{"compound": "wurtzite AlN", "system": "vanadium atom occupying an Al lattice site, charge +1, spin 1/2, about Cs symmetry, nucleus: Al with 4 N at 1.87 to 1.92 Å, 3.14 Å from the atom with the most spin, mean of 2 alike", "method": "HSE06", "remark": "sensitive to the k-mesh; the isotropic part lacks core polarization", "isotropic ²⁷Al hyperfine coupling a [MHz]": 10.9, "axial ²⁷Al hyperfine coupling b (A∥ = a + 2b) [MHz]": 1.16}